- Ta2SrO6 (space group P-31m), (11-20) face, 7.9 Å thick: HSE06 theoretical band gap 5.91 eV; vs experimental value: bulk Ta2SrO6 (orthorhombic, Pnma): band gap 4.4 eV